First-principles data

Crystal, Space group, Case, Theory, Remark, Direction-averaged hole mass mh (harmonic mean) [m0]
Ge2CO6, C222, on the lattice of Si2CO6, mBJ, doubtful, 3.958